{"compound": "MoO₂", "system": "(110)-oriented film, about 10 Å thick, with selenium in place of the outermost oxygen", "method": "rev-vdW-DF2", "work function Φ [eV]": 4.93}
{"compound": "CsYCdBr₆", "space_group": "P312, No. 149", "system": "(11-20)-oriented surface, t_film = 14.3 Å", "method": "DFT (PBEsol)", "surface energy [J m⁻²]": 0.15}
{"compound": "In₂Ga₃Al₃P₈", "space_group": "Pm, No. 6", "system": "neutral aluminum monovacancy (site 1 of 3), vs. pure elements, 32 atoms/cell", "method": "DFT (PBEsol)", "ΔEf [eV]": 4.47}
{"compound": "Sc₄Zr₂Al₂SiC", "space_group": "I4/mmm, No. 139", "method": "HSE06 hybrid DFT", "remark": "doubtful: it includes the strain energy of another functional's geometry", "formation energy from the elements [eV per atom]": -0.44}
{"compound": "Au₃Ag₄Sn₂", "space_group": "C2/m, No. 12", "system": "neutral tin antisite on the silver site (next to 4 Ag, 4 Au and 4 Sn), supercell of 36 atoms", "method": "HSE06 hybrid DFT", "density of states N(E) averaged over approximately EF ± 0.4 eV [states/eV per atom]": 0.265}
{"compound": "Cd5ZnSe5Te", "space_group": "Pmm2", "system": "Tl substituting for Cd (site 5 of 5), 1 in 10", "method": "r2SCAN meta-GGA", "remark": "doubtful", "ΔE_sub [eV]": 1.37}
{"compound": "BaAg₂Al", "space_group": "R-3m, No. 166", "system": "(11-20)-oriented surface, t_film = 11.4 Å", "method": "HSE06 hybrid DFT", "calculated band gap [eV]": 0.00}
{"compound": "Fe₅Ga₃", "space_group": "Cmmm, No. 65", "system": "substitutional ruthenium on the iron site (site 3 of 3), 1 in every 20 substituted", "method": "DFT (PBEsol)", "density of states N(E) averaged over approximately EF ± 0.4 eV [states/eV per atom]": 0.876, "spin polarization around the Fermi energy [%]": -57.86, "net spin magnetization integrated over the cell [μB]": 38.02, "largest single-site spin moment (m_max) [μB]": 2.132}
{"compound": "YPtAg", "space_group": "Cmcm, No. 63", "method": "DFT (PBEsol)", "formation energy from the elements [eV per atom]": -0.81}
{"compound": "BaMg₅Ga₂", "space_group": "Immm, No. 71", "system": "neutral magnesium monovacancy (9-fold site), vs. pure elements, 32 atoms/cell", "method": "HSE06 hybrid DFT", "remark": "doubtful: it includes the strain energy of another functional's geometry", "ΔEf [eV]": 1.37}
{"compound": "L21 MnPd₂Sn", "system": "(110)-oriented surface, t_film = 8.9 Å", "method": "r²SCAN+rVV10", "surface energy [J m⁻²]": 1.36}
{"compound": "RbCoF₃", "space_group": "P4/mmm, No. 123", "method": "r²SCAN-L", "remark": "doubtful: the run may have ended in a false, metastable or unconverged electronic or spin state", "density of states N(E) averaged over approximately EF ± 0.4 eV [states/eV per atom]": 0.718}
{"compound": "ZrTi₂Nb₆", "space_group": "C2/m, No. 12", "method": "r²SCAN+SOC", "density of states N(E) averaged over approximately EF ± 0.2 eV [states/eV per atom]": 1.557}
{"compound": "Zr₂RuGe₂", "space_group": "P4/mbm, No. 127", "method": "r²SCAN-L", "density of states N(E) averaged over approximately EF ± 0.4 eV [states/eV per atom]": 0.431}
{"compound": "Ni₃Ag₃Sn₂", "space_group": "Pmm2, No. 25", "system": "neutral tin monovacancy (site 2 of 2), vs. pure elements, 32 atoms/cell", "method": "DFT-LDA", "remark": "doubtful: it includes the strain energy of another functional's geometry", "ΔEf [eV]": 2.50}
{"compound": "Ag5Cu2", "space_group": "R-3m", "system": "(11-20) surface, 5.6 Å film", "method": "r2SCAN meta-GGA", "density of states N(E) averaged over approximately EF ± 0.2 eV [states/eV per atom]": 0.328}